* wurtzite GaN (space group P63mc), B on Ga's site next to In on Ga's site, charge 0, C1 symmetry, local vibrational mode: the 7th highest of 7 found about its light atoms, in a phonon gap: DFT-r2SCAN (remark: the defect has a further local mode, which wasn't calculated) mode kinetic energy fraction on the defect B 0.24, fractional contribution to the kinetic energy of the mode from one nitrogen atom located 1.69 Å from the defect boron 0.17, fractional contribution to the kinetic energy of the mode from one nitrogen atom located 1.64 Å from the defect boron 0.14, fractional contribution to the kinetic energy of the mode from one nitrogen atom located 1.62 Å from the defect boron 0.13, fractional contribution to the kinetic energy of the mode from one nitrogen atom located 1.68 Å from the defect boron 0.12, vibration angle of the defect's B atom with respect to the c-axis 12 degrees
* InP, P_In–Be_In complex, charge +1, Cs symmetry, local vibrational mode: the 3rd highest of 14 found about its light atoms: DFT-r2SCAN (remark: further local modes may be missing; the cell may be too small) mode kinetic energy fraction on the defect P 0.52, proportion of the vibrational mode's kinetic energy localised on the phosphorus neighbour with the greater share among the 2 at 2.27 Å from the defect's phosphorus 0.12, mode kinetic energy fraction on the defect Be 0.10, fractional contribution to the mode kinetic energy from one P neighbor 2.28 Å from the defect's P 0.08, fractional contribution to the mode kinetic energy from the lesser contributor of 2 phosphorus atoms 2.27 Å from the defect's phosphorus 0.05, fractional contribution to the mode kinetic energy from one P neighbor 2.29 Å from the defect's P 0.04